Computed values

Q: What does r2SCAN ΔSCF on r2SCAN+rVV10 geometries give for a Cl atom (bonded to Al, and to Ir of the surface) of intact adsorbed AlCl3 on Ir(111) slab with a p(2×2) array of O adatoms in threefold fcc positions (¼ monolayer) (surface coverage 0.98 nm⁻²) (remark: not checked against measurements)?
A: The Cl 2p3/2 binding energy shift relative to Cl bonded to Al in gas-phase AlCl3 (work function of the adsorbate-free surface added) is -2.23 eV, the Cl 2p3/2 initial-state shift vs. Al-bound Cl in AlCl3(g), adsorbate-free surface work function added is 0.67 eV and the final-state contribution to the Cl 2p3/2 core-level shift relative to Cl bonded to Al in gas-phase AlCl3, with the work function of the adsorbate-free surface added is -2.90 eV.

Q: What does PBEsol ΔSCF on r2SCAN+rVV10 geometries give for a Cl atom (in Cl3W; bonded to W, and to Ru of the surface; one of 2 alike) of reacted WCl5 (split into Cl3W (on Ru) and 2 × Cl (on Ru)) on uncovered (0001) face of ruthenium (surface coverage 0.99 nm⁻²) (remark: not checked against measurements; other products may be lower)?
A: The Cl 2p3/2 binding energy shift relative to Cl bonded to H in gas-phase HCl (work function of the adsorbate-free surface added) is -3.50 eV.